DFT results

## gaseous ReO2(OH), name: hydroxodioxorhenium
binary-encounter-Bethe (BEB) theory on Hartree-Fock orbitals with an ωB97M-V threshold results
remark: not checked against measurements; Hartree-Fock's electronic state may differ from DFT's
total electron-impact ionization cross section at 70 eV: 8.10 Å²
total electron-impact ionization cross section at 100 eV: 8.33 Å²
total electron-impact ionization cross section at 200 eV: 7.20 Å²
total electron-impact ionization cross section at 500 eV: 4.53 Å²
total electron-impact ionization cross section at 1000 eV: 2.83 Å²